adsorbed I on CH2CHCH2-precovered (2.9 nm⁻²) Ni-terminated δ-Ni2Si(100) (cell axes ordered b < a < c), slab area 1.05 × 10⁻¹⁴ cm² per cell | r2SCAN+rVV10//rev-vdW-DF2 (remark: the same calculation in rev-vdW-DF2 missed its lab check on clean surfaces; the layer rearranges into a higher form than its reference, and a lower one may exist) | E_ads (negative if bound): -2.68 eV | adsorption energy relative to that on the clean surface (positive = destabilized): 0.56 eV